Simulation summary

1T-PtTe2, Bi incorporated on the Pt sublattice, 1 in 9 / r2SCAN+D3(BJ)+SOC (remark: doubtful) / mean density of states in a window of roughly ±0.4 eV centred on E_F: 0.392 states/eV per atom
TiNbCo6 in P-6m2, neutral Ti on the Co site (site 1 of 2), 24-atom cell / PBEsol (remark: doubtful: the average over energy may be far from the value at the Fermi level itself, and can even change the other way) / mean density of states in a window of roughly ±0.4 eV centred on E_F: 1.140 states/eV per atom
Ba2SrReO6 in C2/m, neutral Ba-site vacancy, 30-atom cell / PBEsol / mean density of states in a window of roughly ±0.4 eV centred on E_F: 0.359 states/eV per atom
Mg6Ag2Ga in P-3m1, neutral Ag on the Mg site (next to 4 Ag, 3 Ga and 7 Mg), 36-atom cell / N12-SX / mean density of states in a window of roughly ±0.4 eV centred on E_F: 0.235 states/eV per atom
Sc4P3S in Cmmm / r2SCAN+SOC / mean density of states in a window of roughly ±0.4 eV centred on E_F: 0.238 states/eV per atom
Ca5MgGa2 in Fmmm, neutral Ga vacancy, 32-atom cell / HSE12 / mean density of states in a window of roughly ±0.4 eV centred on E_F: 0.621 states/eV per atom
VPtGa in I4mm / r²SCAN / mean density of states in a window of roughly ±0.4 eV centred on E_F: 0.741 states/eV per atom
HfZr4Ti2N7 in R3m / r2SCAN+SOC / mean density of states in a window of roughly ±0.4 eV centred on E_F: 0.349 states/eV per atom
HfNi2As2 in P-3m1, Pt incorporated on the Ni sublattice, 1 in 12 / HISS / mean density of states in a window of roughly ±0.4 eV centred on E_F: 0.332 states/eV per atom
ordered IrGa0.75Al0.25 in P4/mmm, neutral interstitial H, 32-atom cell / OFR2 / mean density of states in a window of roughly ±0.4 eV centred on E_F: 0.299 states/eV per atom
Ni6GeTe2 in I4mm / HSE06 / mean density of states in a window of roughly ±0.4 eV centred on E_F: 0.382 states/eV per atom
AgVO3 in Im-3 / HSE06 (remark: doubtful: the average over energy may be far from the value at the Fermi level itself, and can even change the other way) / mean density of states in a window of roughly ±0.4 eV centred on E_F: 0.122 states/eV per atom
TiAl3 in I4/mmm, Bi incorporated on the Ti sublattice (site 2 of 2), 25% Bi / MS1 / mean density of states in a window of roughly ±0.4 eV centred on E_F: 0.349 states/eV per atom
LaAuGe2 in P2_1/m / r²SCAN (remark: doubtful) / mean density of states in a window of roughly ±0.4 eV centred on E_F: 0.328 states/eV per atom
WRh2 in Pnma / r²SCAN / mean density of states in a window of roughly ±0.4 eV centred on E_F: 0.540 states/eV per atom
Y2Ag2Mg2Ga in Cm / PBEsol / mean density of states in a window of roughly ±0.4 eV centred on E_F: 0.636 states/eV per atom / VRH shear modulus G: 25.94 GPa / E_VRH: 69.02 GPa / largest normal-mode wavenumber at the simulation cell's Brillouin-zone center: 298.9 cm-1 / mixing enthalpy with respect to C2/m Y2Ag2Ga3 and C2/m Y2Ag2Mg3: 7.657 meV atom⁻¹ / Hill-averaged Poisson ratio: 0.330